{"compound": "strontium calcium indium nitride Sr2Ca2In2N", "space_group": "I4_1/amd", "method": "HSE06", "mean density of states in a window of roughly ±0.4 eV centred on E_F [states/eV per atom]": 0.305}
{"compound": "Pt-Pd-Ag compound PtPd6Ag", "space_group": "P4/mmm", "system": "Cu replacing Pt, 1 in 4", "method": "HSE06", "energy of substitution [eV]": -0.65}
{"compound": "HfSbTe(100) surface", "space_group": "Immm", "system": "7.7 Å film", "method": "TM", "mean density of states in a window of roughly ±0.2 eV centred on E_F [states/eV per atom]": 0.490}
{"compound": "Ca2Fe2Ge2N(010) surface", "space_group": "C2/m", "system": "7.9 Å film", "method": "WC", "work function Φ [eV]": 3.42}
{"compound": "Pd2AsTe(010) surface", "space_group": "P2_1/c", "system": "9.7 Å film", "method": "HSE12s", "mean density of states in a window of roughly ±0.2 eV centred on E_F [states/eV per atom]": 0.427}
{"compound": "titanium chromium nitride Ti3CrN4", "space_group": "Pmmm", "system": "neutral Ti vacancy (site 2 of 2), 32-atom cell, from the pure elements", "method": "r2SCAN", "ΔE_f [eV]": 3.01}
{"compound": "fluorite PuO2", "system": "P replacing O, 12.5% P", "method": "HSE06", "total spin magnetic moment of the cell [Bohr magnetons]": 15, "maximum local spin moment [Bohr magnetons]": 3.574}
{"compound": "Ni-Cu-Al compound NiCuAl", "space_group": "Cmcm", "system": "(001) surface plane, 3.8 Å film", "method": "HSE12s", "remark": "doubtful", "mean density of states in a window of roughly ±0.2 eV centred on E_F [states/eV per atom]": 0.373}
{"compound": "europium iridium silicide EuIr2Si2", "space_group": "I4/mmm", "method": "PBEsol+SOC", "mean density of states in a window of roughly ±0.2 eV centred on E_F [states/eV per atom]": 1.045, "maximum local spin moment [Bohr magnetons]": 6.363, "maximum magnitude of the site-projected orbital moment [Bohr magnetons]": 0.510}
{"compound": "Ti6O11Cl", "space_group": "Cm", "system": "close pair", "method": "optPBE-vdW", "remark": "doubtful: it includes the strain energy of another functional's geometry", "energy change ΔE on forming the pair from isolated defects [eV]": 0.510}
{"compound": "Y-Pd-Al compound YPd2Al", "space_group": "P6_3/mmc", "system": "neutral Y-on-Al antisite defect, 32-atom cell", "method": "rMS-RPBEl", "mean density of states in a window of roughly ±0.4 eV centred on E_F [states/eV per atom]": 0.534}
{"compound": "YScAgCu", "space_group": "P4mm", "method": "HSEsol", "mean density of states in a window of roughly ±0.2 eV centred on E_F [states/eV per atom]": 0.521, "average electron speed at the Fermi level [10⁵ m/s]": 5.020}